TASK on r2SCAN geometries predicts that Zn2SnO4 (P4122) with Ge on 12.5% of the Sn sites (1.5×10²¹ cm⁻³) (periodic array of neutral dopants, at the undoped r2SCAN lattice, no spin-orbit coupling) (remark: not checked against measurements) has a conduction band velocity normalized to the undoped band's at the level one electron per dopant would reach (corrected for the dopant array's band folding) of 1.01, a Bloch spectral weight of the unfolded CB where EF would lie if each dopant donated one electron of 99 %, a Ge contribution to the conduction band at the energy reached by filling it with one electron per dopant of 2.1 % and a projected weight of the undoped conduction band on the atom to be replaced, at the level one electron per dopant would reach of 3.1 %.
LAK on r2SCAN geometries predicts that substitutionally S-doped InAlP2 (P-4m2, 6.25% of P sites, 1.4×10²¹ cm⁻³) (chemically ordered alloy, periodic neutral impurities, r2SCAN lattice of the undoped host, spin-orbit coupling neglected) (remark: not checked against measurements) has a band velocity at the Fermi surface normalized to the undoped band's (corrected for the dopant array's band folding) of 1, a fraction of spectral weight remaining in the unfolded band at the Fermi surface (FS) of 91 %, a S contribution to the band at the Fermi level of 4.2 % and a Fermi-surface band character from the original atom on the dopant site, before substitution of 2.2 %.
LAK on r2SCAN+rVV10 geometries gives Cl-substituted 2H-MoSe2 (P63/mmc, 1.56% of Se replaced, N_Cl = 5.0×10²⁰ cm⁻³) (bulk, supercell with neutral dopants, fixed undoped r2SCAN+rVV10 lattice, Wyckoff site symmetry 3m, spin-orbit coupling omitted) (remark: not checked against measurements; another form is close in energy, and other methods may prefer it; the mass is rough, as the band is strongly mixed) a band velocity at the Fermi surface normalized to the undoped band's (corrected for the dopant array's band folding) of 0.89.
LAK on r2SCAN geometries gives MgZnO2 (Pmc21) with H on 1.56% of the O sites (6.6×10²⁰ cm⁻³) (ordered alloy, periodic array of neutral dopants, site beside 2 Mg and 2 Zn, at the undoped r2SCAN lattice, site symmetry m, no spin-orbit coupling) (remark: not checked against measurements; another form is close in energy, and other methods may prefer it) a band velocity at the Fermi surface normalized to the undoped band's (corrected for the dopant array's band folding) of 0.86, a fraction of spectral weight remaining in the unfolded band at the Fermi surface (FS) of 88 %, a H contribution to the band at the Fermi level of 0.6 % and a Fermi-surface band character from the original atom on the dopant site, before substitution of 1.0 %.